The (11-20) surface of trigonal HfZrN (space group P3m1, #156) (8.1 Å film) was studied in HSE06, where its E_vac − EF equals 3.0 eV.
The (10-10) surface of hexagonal MgLaCu (space group P-62m, #189) (13.2 Å film) was studied in EV93, where its near-Fermi-level density of states (DOS, window half-width ≈ 0.2 eV) equals 1.091 states/eV per atom.